First-principles data

When a Te-for-O substitution in monoclinic HfO2 (3-fold Hf-coordinated O site, mean distance 2.08 Å, total magnetic moment 1 μB for q = +1 and 0 μB for q = 0) is calculated with HSE06 (remark: it has rearranged away from the named sites; one charge is never the lowest (negative U); such energies were too low in their lab check), the vertical emission energy if radiative (electron capture at charge +1) is 1.93 eV and the vertical photoionization energy (electron release from charge 0) is 4.03 eV.

We ran HSE06 on r²SCAN+rVV10 geometries on h-BN-like bulk AlN (layers kept flat) with 50 cat.% Sc filling consecutive basal planes one at a time (Al24Sc24N48 supercell, zero stress) (remark: not checked against measurements) and found that its highest filled level relative to the wurtzite phase's (aligned at the anions) is 0.93 eV and its lowest empty level relative to the wurtzite phase's (aligned at the anions) is -0.41 eV.

When monoclinic (P21/c) ZrO2 with Ti on 3.12% of the cation sites (stress-free, one quasi-random Zr31TiO64 cell) is calculated with r²SCAN+rVV10, the density is 5.805 g/cm³ and the effective polar phonon frequency is 345 cm-1.

When the reaction O-H* + RuCp2 → O-Ru(C5H5)* + CpH (RuCp2 = bis(cyclopentadienyl)ruthenium) on methylated a-SiO2 (SiOCH model) with 2.8 Si-CH3 and 1.4 OH per nm² (at a gas pressure of 10 Pa, in a 1.45 nm² simulation cell) is calculated with transition-state theory on optB88-vdW//r²SCAN+rVV10 (remark: r2SCAN+rVV10 missed its lab check on sticking probabilities; a lower path may exist; one patch of a glass that a learned potential made; the slab may have a lower form), the log10 of the net rate per site in s⁻¹, ignoring competing reactions (150 °C) is -14.8, the log10 of the net rate per site in s⁻¹, ignoring competing reactions (250 °C) is -11.1, the log10 of the net rate per site in s⁻¹, ignoring competing reactions (350 °C) is -8.8 and the log10 of the net rate per site in s⁻¹, ignoring competing reactions (450 °C) is -7.4.

We ran transition-state theory on HSE06-D3(BJ)//r²SCAN+rVV10 on the etch step (*Ge)2SiCl2 → the surface without it + SiCl2(g) (SiCl2 leaving; once the site has reacted with 1 Cl2; Ge in place of two of the site's Si neighbours) on Si(100)-(2×1):Cl with one Cl on each dimer atom (cell area 1.18 nm²) (remark: r2SCAN+rVV10 missed its lab check on barriers; a lower path may exist; includes the strain of a crowded layer) and found that its log10 of the rate constant of crossing the barrier in s⁻¹ (25 °C) is -5.3, its log10 of the rate constant of crossing the barrier in s⁻¹ (250 °C) is 3.1 and its log10 of the rate constant of crossing the barrier in s⁻¹ (600 °C) is 7.6.

We ran r²SCAN+rVV10 on Ru adatom on free-standing graphene with a hexavacancy (one six-membered ring missing) whose 6 rim atoms are replaced by O (remark: this method missed its lab check) and found that its binding energy (at its deepest site, against the free atom, positive if bound) is 1.61 eV, its energy relative to bulk Ru (at its deepest site) is 5.06 eV and its energy relative to an adatom on the pristine sheet (at its deepest site) is -0.17 eV.

When the reaction Al(CH3CH(CH2)CH3)3I* + Cu* → Al(CH3CH(CH2)CH3)2I* + Cu(CH3CH(CH2)CH3)* on Al-terminated θ-CuAl2(001) is calculated with r²SCAN+rVV10//rev-vdW-DF2 (remark: the same calculation in rev-vdW-DF2 missed its lab check; the surface itself rearranges; the saddle is only one stage's, and another may be higher; DFT didn't follow the whole path; the saddle is mainly another motion than the bond's breaking), the activation barrier from the separately adsorbed reactants is 0.55 eV.

We ran transition-state theory on r²SCAN+rVV10 on the reaction OH* + aniline → NHPh* + H2O on wurtzite-structure (B4) CoO(0001) with 5.7 bridging OH per nm², standing in for the native oxide of cobalt (at a gas pressure of 10 Pa, in a 1.40 nm² simulation cell) (remark: not checked against measurements) and found that its Arrhenius activation energy of desorption of the gaseous product (250 °C) is 0.81 eV, its log10 of the prefactor of desorption of the gaseous product in s⁻¹ (250 °C) is 16.5 and its log10 of the rate constant of desorption of the gaseous product in s⁻¹ (250 °C) is 8.7.

When the isolated neutral V–Tl diatomic system (lowest state found, referenced to the free atoms) is calculated with scalar-relativistic PBE0 (remark: not checked against measurements; lacks spin-orbit coupling, which matters here), the interaction energy (1 Å apart) is 180.5 eV, the interaction energy (1.1 Å apart) is 119.2 eV, the interaction energy (1.2 Å apart) is 80.09 eV, the interaction energy (1.3 Å apart) is 54.09 eV, the interaction energy (1.4 Å apart) is 36.49 eV and the interaction energy (1.5 Å apart) is 24.55 eV.

When an In-for-Mg substitution in MgO is calculated with HSE06 (remark: a lower state may be missing; a further charge may be stable; this method missed its lab check), the highest stable charge is 1 e and the lowest stable charge is -1 e.

When butanethiol adsorbed on OH-terminated amorphous Ta2O5 (4.7 OH nm⁻²) (supercell area of 1.27 nm²) is calculated with rev-vdW-DF2//r²SCAN+rVV10 (remark: not checked against measurements; one patch of a glass that a learned potential made; the slab has a lower form), the molecular adsorption energy (negative if bound) is -1.14 eV.

When an O atom (bonded to 3 Ga; 2.62 Å from the defect) at an O vacancy holding two H (charge 0; as two H on metals; the missing O was bonded to 3 Ga; nearest metals Ga at 1.8 Å, Ga at 1.8 Å, Ga at 2.5 Å, Ga at 3.1 Å and Ga at 3.5 Å) in amorphous Ga2O3 is calculated with r²SCAN (remark: such values missed their lab check; a learned potential made the glass), the quadrupole coupling C_Q of ¹⁷O is 5.58 MHz and the field-gradient asymmetry η is 0.60.

When the aqueous reaction in which HO2⁻ oxidizes the silicon–silicon bond of SiHF-Si on an edge of the hydrogen-capped ten-silicon cage representing the silicon (100) face (3 extra explicit H2O, [etchant] = 1 M, multistep oxidation pathway) is calculated with r²SCAN-D4/SMD//B3LYP-D4 (remark: this method missed its lab check), the Gibbs energy of the reactant complex relative to the separated reactants (25 °C) is 19.5 kJ/mol, the Gibbs energy of the intermediate relative to the separated reactants (adduct, 25 °C) is -30.1 kJ/mol, the Gibbs energy of the second transition state relative to the separated reactants (Si-O forms, Si-Si breaks, O-O breaks and H transfer, 25 °C) is -40.0 kJ/mol and the Gibbs energy of the product complex relative to the separated reactants (25 °C) is -514.4 kJ/mol.

We ran r²SCAN molecular dynamics on the S knock-on in WS2 (2H polytype, bonded to 3 W, 150-atom cell at 0 K, at r2SCAN+rVV10's lattice, kicked about 3° off the line of one of its bonds, towards that neighbour, 3° from pointing at a bonded neighbour, 47° from the c axis, on a line that passes 0.1 Å from the W atom 2.4 Å ahead, one trajectory after a recoil of 17.2 eV) and found that its kinetic energy of the struck atom (at 39.31 fs) is 6.69 eV, its kinetic energy of the struck atom (at 58.34 fs) is 2.87 eV, its kinetic energy of the struck atom (at 87.39 fs) is 0.69 eV, its kinetic energy of the struck atom (at 135.16 fs) is 0.76 eV, its kinetic energy of the struck atom (at 201.01 fs) is 0.44 eV and its kinetic energy of the struck atom (at 296.56 fs) is 0.05 eV.

When an O vacancy with added 2 F near the interface of amorphous HfO2 on amorphous InGaZn4O7 (1.8 Å into the amorphous InGaZn4O7 from interface 1) is calculated with HSE06 (remark: one site in one model; a lower structure may be missing; not checked against measurements), the passivation reaction energy (negative if exothermic) exchanging atoms with F2 molecules (Fermi level at mid-gap of amorphous InGaZn4O7) is -3.76 eV and the passivation reaction energy (negative if exothermic) from 2 HF, releasing H2 (Fermi level at mid-gap of amorphous InGaZn4O7) is 2.04 eV.

When a surface O atom (bonded to Ga, and to Ta of the adsorbate; 0.4 Å above the adsorbate-free surface's top heavy atom) beside intact adsorbed Ta(NMe2)5 on clean amorphous InGaZnO4 (surface concentration Γ = 0.86 nm⁻²) is calculated with r²SCAN+rVV10 (remark: one small patch, and a learned potential made the glass; partly dissociated, with a bond stretched by over 18%; at best metastable, as a reacted form is lower; a bond of the surface opens), the bond length O-Ga is 1.81 Å and the bond length O-Ta (to the adsorbate) is 1.92 Å.

When the gas-phase addition reaction of MoO2F2 with HI giving MoO(OH)F2I is calculated with r²SCAN-D4//ωB97X-D3(BJ) (remark: not checked against measurements), the activation enthalpy at 298 K (from separated reactants, singlet path) is 35.4 kJ/mol.

We ran ωB97M-V/SMD//B3LYP-D4 with 12 explicit outer waters and a learned potential's vibrations on the aqueous conversion of [VO2(C3H2O4)(H2O)]⁻ (trigonal bipyramidal, singlet, ligand bound by 2 carboxyl O) to [VO2(C3H3O4)(OH)]⁻ (tetrahedral, singlet, ligand bound by 1 carboxyl O, protonated at carboxyl O) (balanced by liquid water; ligand, in any protonation state: malonate) (remark: not checked against measurements; unsure by about 10 kJ/mol) and found that its standard Gibbs energy change at 25 °C is 38.0 kJ/mol.

When anion dissociation (SnF2(OH)⁻ → SnF(OH)⁻ + F, gas phase) is calculated with ωB97M-V//ωB97X-D3(BJ) (remark: not checked against measurements), the dissociation energy at 0 K is 5.67 eV.

We ran PBE0-D3(BJ)/SMD//B3LYP-D4 with no outer waters and a literature proton hydration energy on the ionization equilibrium C3H4O4 ⇌ H⁺ + C3H3O4⁻ (aqueous) (ligand, in any protonation state: malonate) (remark: the same calculation in ωB97M-V/SMD missed its lab check; the method's mean absolute error on like measurements is 3.8 log units) and found that its pKa at 25 °C is 0.8.

We ran B3LYP-D4/C-PCM with no outer waters on aqueous [Pb(NH3)2(OH)(H2O)]⁺ (distorted seesaw, singlet) and found that its highest harmonic wavenumber is 3840 cm-1.

We ran CCSD(T)//PBE0-D3(BJ) on the gas-phase reaction SnCl3(OtBu) → SnCl3 + OtBu (remark: not checked against measurements) and found that its bond dissociation enthalpy at 298 K is 324.9 kJ/mol.

When transition state 1 of the Si(OH)3-OSi(OH)F2 + HF2⁻ reaction in water (Si–O scission, cluster model of SiO2) (3 further explicit waters, etchant at 1 mol/L, associative path; at this point: Si-F forms) is calculated with ωB97M-V/SMD//B3LYP-D4, the Si-O Wiberg bond order (bond to the leaving group) is 0.60, the intrinsic atomic orbital charge on the central Si is 1.91 e, the intrinsic atomic orbital charge on the leaving O is -1.03 e and the Si-F Wiberg bond order (forming bond) is 0.22.

We ran ωB97X-D3(BJ) on gaseous RhCl(CO)3⁻ (doublet, anion of: tricarbonylchlororhodium) and found that its zero-point energy is 0.649 eV, its lowest harmonic wavenumber is 33 cm-1 and its highest harmonic wavenumber is 2098 cm-1.